First-principles data

HfZrMoW3 (space group R3m) was studied in optB88-vdW (remark: doubtful: it includes the strain energy of another functional's geometry), where its energy relative to the composition-weighted average of HfZrW4 and HfZrMo4 in their F-43m forms equals 6.585 meV/atom.